Simulation summary

formula  symmetry  method  density of states within about 0.4 eV of the Fermi level [states/eV per atom]
gold gallium selenide (AuGa₂Se₄)  P-42m  TM  0.455